Calculated properties

crystal & space group & case & theory & remark & axial ZFS DSS from the spin-spin interaction alone [MHz] & unsigned ZFS E value (electron spin dipolar term only) [MHz] \\
\hline
sinoite (disilicon dinitride oxide) & - & defect pair of a N-on-O antisite defect and B replacing Si, spin-1 center in the 0 charge state, symmetry close to C1 & PBEsol on HSE06 geometries & such values missed their lab check; not corrected for spin contamination & 29542 & 202 \\
α-Al2O3 & R-3c & C on O's site next to Zn on Al's site, charge -1, spin 1, about C1 symmetry & PBEsol on HSE06 geometries & such values missed their lab check; not corrected for spin contamination & 17395 & 178 \\
zircon-type hafnium orthosilicate & - & defect pair of Y replacing Hf and N replacing O, 0 charge state, spin-1, near-Cs symmetry & PBEsol on HSE06 geometries & such values missed their lab check; not corrected for spin contamination; values under 150 MHz may be the supercell's & 35149 & 130 \\
4H-SiC & P63mc & As on Si's site next to Mg on Si's site, 4H polytype, charge +1, spin 1, on the hexagonal site of Si and the quasi-cubic site of Si, about Cs symmetry & HSE06 & such values missed their lab check; not corrected for spin contamination & 1663 & 235 \\